[HISS] m-HfO2, vacancy–fluorine defect pair (V_O–F_O), 4-fold Hf-coordinated O site (mean distance 2.20 Å) and 3-fold Hf-coordinated O site (mean distance 2.08 Å), total magnetic moment 0 μB for q = -1 and 1 μB for q = -2 (remark: a lower electronic state was found; the host also self-traps holes; such values missed their lab check): classical (Franck-Condon) emission energy for radiative hole capture at charge -2 = 5.47 eV
[DD-r²SCAN] beta-Ga2O3 in C2/m, Tc on Ga's site, on the Ga site with 6 O neighbours at a mean 2.00 Å, net spin 1 μB at charge +3 and 2 μB at charge +2, in a metastable form at charge +3 (remark: such values missed their lab check): vertical photoluminescence energy for electron capture at charge +3 = 3.88 eV
[r²SCAN] β-Si3N4 in P63/m, Hf on Si's site, net spin 0 μB at charge 0 and 1 μB at charge -1 (remark: such energies were too low in their lab check): vertical photoluminescence energy for electron capture at charge 0 = 0.06 eV, vertical optical ionization energy, electron to the conduction band, initial charge state -1 = 2.04 eV, classical (Franck-Condon) emission energy for radiative hole capture at charge -1 = 2.95 eV, E_opt (vertical), hole photoionization to the valence band from charge 0 = 4.93 eV
[HSE] alpha-quartz SiO2, silicon monovacancy (V_Si), spin magnetic moments of 1 and 0 μB in charge states -1 and -2, respectively, metastable in charge state -1 (remark: one charge is never the lowest (negative U); such energies were too low in their lab check): vertical photoluminescence energy for electron capture at charge -1 = 2.49 eV, vertical optical ionization energy, electron to the conduction band, initial charge state -2 = 5.24 eV, classical (Franck-Condon) emission energy for radiative hole capture at charge -2 = 2.58 eV, E_opt (vertical), hole photoionization to the valence band from charge -1 = 5.33 eV
[DD-r²SCAN] 4H-SiC, chlorine incorporated on the carbon sublattice (Cl_C), hexagonal C site, spin moment 0 μB in charge state +3 and 1 μB in charge state +2, metastable in charge state +3 (remark: such values missed their lab check): vertical photoluminescence energy for electron capture at charge +3 = 1.18 eV, vertical optical ionization energy, electron to the conduction band, initial charge state +2 = 2.33 eV, classical (Franck-Condon) emission energy for radiative hole capture at charge +2 = 1.18 eV, E_opt (vertical), hole photoionization to the valence band from charge +3 = 2.32 eV
[DD-r²SCAN] diamond cubic Si in Fd-3m, Se on Si's site next to Se on Si's site, net spin 0 μB at charge +2 and 1 μB at charge +1 (remark: such values missed their lab check): vertical photoluminescence energy for electron capture at charge +2 = 0.44 eV, vertical optical ionization energy, electron to the conduction band, initial charge state +1 = 0.49 eV, classical (Franck-Condon) emission energy for radiative hole capture at charge +1 = 0.66 eV, E_opt (vertical), hole photoionization to the valence band from charge +2 = 0.71 eV